First-principles data

BaTc(PO4)2 in C2/m | r2SCAN | O 2p PDOS per atom integrated over occupied states 5.0 | band center ε_2p − E_VBM of occupied O states -4.02 eV
La2Cu2O2TeSe in P4mm | r2SCAN | Se 4p PDOS per atom integrated over occupied states 4.8 | band center ε_4p − E_VBM of occupied Se states -3.83 eV
Al3O3N in R-3m | r2SCAN | Al 3p PDOS per atom integrated over occupied states 0.7 | band center ε_3p − E_VBM of occupied Al states -4.30 eV | O 2p PDOS per atom integrated over occupied states 5.2 | band center ε_2p − E_VBM of occupied O states -4.17 eV | N 2p PDOS per atom integrated over occupied states 4.7 | band center ε_2p − E_VBM of occupied N states -1.37 eV
La2IrTe in R3m | r2SCAN+rVV10 | Te 5s PDOS per atom integrated over occupied states 1.7 | DOS-weighted average of E − E_F over occupied Te 5s states -11.17 eV | Te 5p PDOS per atom integrated over occupied states 4.5 | DOS-weighted average of E − E_F over occupied Te 5p states -2.80 eV